DFT results

1. orthorhombic BaSr₂O₃ (space group #71), (0 0 1) face, terminated by half a layer of BaO, with Sr beneath, from the bulk band edges: hybrid DFT (HSE06) ionization energy 3.88 eV
2. orthorhombic CaV₂O₄ (space group #20), (0 0 1) face, O-terminated, with V beneath, from the bulk band edges: hybrid DFT (HSE06) ionization energy 5.23 eV
3. rhombohedral ordered Mg₀.₅Hg₀.₅S (space group #160), (11-20) face, MgHgS₂-terminated, with MgHgS₂ beneath, from the bulk band edges: DFT (r2SCAN) ionization energy 5.95 eV
4. orthorhombic Sc₃WO₇ (space group #20), (0 0 1) face, Sc₂O₃-terminated, with 2 O beneath, from the bulk band edges: r2SCAN+U ionization energy 3.96 eV
5. orthorhombic BaSrSnSe₄ (space group #40), (1 0 0) face, terminated by half a layer of Ba, with Se beneath, from the bulk band edges: r2SCAN+rVV10 ionization energy 4.85 eV
6. Rh2O3(II)-type Al₂O₃, (0 0 1) face, terminated by half a layer of O, with O and Al beneath, from the bulk band edges: DFT (r2SCAN) ionization energy 8.45 eV
7. orthorhombic Cd₂BeO₃ (space group #36), (1 0 0) face, BeO-terminated, with O beneath, from the bulk band edges: hybrid DFT (HSE06) ionization energy 7.52 eV
8. A-site-ordered perovskite CaCu₃Mn₄O₁₂, (3 1 0) face, terminated by 2 Cu (out of Cu₂Mn₂), with 3 O beneath, from the bulk band edges: DFT (r2SCAN) ionization energy 4.84 eV
9. BiAl(BO3)2 (space group C2), (001) surface, ending in half a plane of Bi over O, from the bulk band edges: hybrid DFT (HSE06) ionization energy 6.27 eV
10. orthorhombic Nb₂PS₁₀ (space group #18), (0 1 0) face, S-terminated, with 4 S beneath, from the bulk band edges: hybrid DFT (HSE06) ionization energy 6.43 eV
11. rhombohedral ordered Sr₀.₅Ca₀.₅Te (space group #166), (21-34) face, SrCaTe₂-terminated, with SrCaTe₂ beneath, from the bulk band edges: r2SCAN+rVV10 ionization energy 4.70 eV
12. orthorhombic LiHSeO₃ (space group #19), (0 0 1) face, O-terminated, with H beneath, from the bulk band edges: DFT (r2SCAN) ionization energy 6.73 eV
13. tetragonal Li₂EuGeS₄ (space group #121), (1 0 1) face, terminated by half a layer of Eu, with S beneath, from the bulk band edges: hybrid DFT (HSE06) ionization energy 4.27 eV
14. monoclinic HfGe₂F₈ (space group #12), (2 0 1) face, Ge-terminated, with 2 F and F beneath, from the bulk band edges: r2SCAN+rVV10 ionization energy 7.36 eV
15. orthorhombic CuTaS₃ (space group #62), (1 0 2) face, Cu-terminated, with S, S, S, Ta, Ta, S and Cu beneath, from the bulk band edges: hybrid DFT (HSE06) ionization energy 5.54 eV
16. monoclinic ordered GeTe₀.₇₅Se₀.₂₅ (space group #13), (0 1 0) face, Te-terminated, with Se beneath, from the bulk band edges: r2SCAN+rVV10 ionization energy 4.52 eV